Simulation summary

| crystal | case | theory | remark | result |
|---|---|---|---|---|
| a-In–Ga–Zn–O with cation ratio In:Ga:Zn = 1:1:2 | O atom (bonded to 2 In, 1 Ga and 1 Zn; 2.81 Å from the defect) at an O vacancy holding one H (charge -1; as H on metal; the missing O was bonded to 1 Ga and 2 Zn; nearest metals Zn at 1.6 Å, Zn at 1.9 Å, Ga at 2.0 Å, Zn at 2.9 Å and Ga at 3.3 Å) | HSE06 on r2SCAN geometries | such values missed their lab check; a learned potential made the glass; it may ionize in a larger cell; metals trap two of the electrons, and in HSE06 such forms are almost never as stable as charge +1 | nuclear quadrupole coupling constant C_Q of ¹⁷O 4.15 MHz |
| isolated Ni adatom on 2 ML of pseudomorphic Ni on Co(0001) | - | transition-state theory on RPBE | not checked against measurements; the added element's arrangement is assumed | adatom hop rate per path along the easy diffusion direction at 25 °C 9.6e+10 s⁻¹ |
| O vacancy in a stack of monoclinic HfO2(010) sandwiched between W(110) electrodes, with an excess of 5.6 O per nm² | in monoclinic HfO2, 3.9 Å from the outermost electrode layer at interface 1, site with 3 Hf nearest neighbours, areal density 9.4×10¹³ cm⁻² | HSE06 | one site in one model | ΔN_Bader of the electrode due to the defect (positive for electrons gained) 0.97; nearest Hf-Hf distance spanning the vacancy 3.79 Å |
| amorphous InGaZnO4 with 6.9 OH per nm² | reaction O-[C3H9Si]* + MoO2Cl2 → O-MoO2Cl* + [C3H9Si]Cl at a full inhibitor layer of (dimethylamino)trimethylsilane (bound by SiMe3(NMe2) + H* → SiC3H9* + C2H7N; 3.4 per nm²), less one molecule per cell,, 1.16 nm² cell, gas at 10 Pa | transition-state theory on optB88-vdW//r2SCAN+rVV10 | not checked against measurements; an unconfirmed saddle; one patch of a glass that a learned potential made; other bonds change too; the slab has a lower form; with estimated vibrations | log10 of the surface reaction rate constant relative to the adsorbed state, k in s⁻¹, T = 400 °C -1.2 |
| gaseous SH(NEtMe) | name: (ethylmethylamido)hydridosulfur | ωB97X-D3(BJ) | - | r(S-H) (center to ligand) 1.360 Å; sulfur–nitrogen distance 1.688 Å; H-S-N bond angle 101 ° |
| a single Mo adatom on one layer of pseudomorphic Ir on Cu(111) | - | RPBE | the same calculation in r2SCAN+rVV10 missed its lab check on metal adatoms; the added element's arrangement is assumed | adatom adsorption energy, E_ads = E(slab+atom) − E(slab) − E(atom) -4.707 eV |
| reaction Cu(hfac)(vtms)* → Cu(vtms)* + hfac* on Al-terminated θ-CuAl2(001) precovered with 5.5 CH3 per nm² | 1.83 nm² cell, hfac: hexafluoroacetylacetonate, vtms: vinyltrimethylsilane, SiC5H12 | rev-vdW-DF2 | this method missed its lab check on clean surfaces' barriers; the surface itself rearranges; the layer rearranges into a higher form than its reference, and a lower one may exist; it may split as it lands | ETS − EIS, with the adsorbed reactant as initial state 0.20 eV |
| a-In–Ga–Zn–O with cation ratio In:Ga:Zn = 10:1:1 | O atom (bonded to 4 In; 2.72 Å from the defect) at an O vacancy (charge 0; the missing O was bonded to 4 In; nearest metals In at 1.9 Å, In at 2.1 Å, In at 2.3 Å, In at 2.3 Å and In at 3.4 Å) | r2SCAN | such values missed their lab check; a learned potential made the glass | nuclear quadrupole coupling constant C_Q of ¹⁷O -2.20 MHz; electric field gradient asymmetry parameter 0.48 |
| the gas-phase dissociation CH2(SiH3)2 → SiH3CHSiH3 + H | parent molecule: 1,3-disilapropane | CCSD(T)//ωB97X-D3(BJ) | not checked against measurements | 0 K bond dissociation energy 4.20 eV |
| Cl on O's site in amorphous In-Ga-Zn oxide (In:Ga:Zn = 1:4:1) | at an O site originally bonded to Ga at 1.91 Å, Zn at 1.92 Å, In at 2.44 Å | DD-PBE0 | a learned potential made the glass; not checked against measurements; one site in one model | incorporation energy of ½Cl2 into the O vacancy (initial charge 0, final charge +1, Fermi energy at the CBM, negative if exothermic) -2.06 eV; incorporation energy of ½Cl2 into the O vacancy (initial charge +2, final charge +1, Fermi energy at the CBM, negative if exothermic) -2.70 eV |
| pseudomorphic Ti on Nb(100) | 2 monolayers | r2SCAN+rVV10 | - | work function 3.40 eV; d_min between first-ML atoms and substrate Nb 2.82 Å; QTAIM (Bader) charge per atom of the first layer 0.49 e; absolute Hirshfeld spin moment per atom of the top layer 0.37 μ_B; d-band center (εd) of the topmost layer relative to EF 1.08 eV |
| gaseous Si(OMe)3(OEt) | name: ethoxytrimethoxysilane | ωB97M-V//ωB97X-D3(BJ) | not checked against measurements | vertical ionization energy 10.29 eV; first adiabatic ionization energy 9.46 eV |